DFT results

r2SCAN+rVV10 run on bare a-HfO2, etch step NF3(g) → 2 F (each on 1 Hf) + NF (on 1 O), with the surface's Hf-O parted (NF3 breaking its N-F bond), surface area of 1.19 nm² per cell (remark: one patch of a glass that a learned potential made) finished: F-N distance at the transition state (a bond that the reaction breaks) = 1.67 Å, lower bound on the transition state's imaginary frequency = 96 cm-1